Calculated properties

Q: What does PBEsol+D3 give for ordered In0.5Ga0.5P0.5As0.5 (space group P3m1)?
A: The volume is 23.8 Å³ per atom.

Task: estimate the DFT-PBE result for ordered Cd0.5Zn0.5Se0.5Te0.5 (space group P3m1) (+1.5% (10-10) biaxial strain).
Answer: volume 30.0 Å³ per atom

Task: estimate the r2SCAN+rVV10 result for CoPSe3 (space group R-3) (at 4 GPa).
Answer: volume 18.4 Å³ per atom

Task: estimate the DFT-PBE result for CoTe (space group P63/mmc) (-0.75% biaxial strain in the (0001) plane).
Answer: volume 17.4 Å³ per atom